formula, space group, theory, remark, energy of mixing from CuNiO2 and AgNiO2 in the C2/m structure [meV/atom]
Cu2AgNi3O6, #12, r2SCAN meta-GGA, doubtful: the cell and its end members may not have kept one structure, 30.60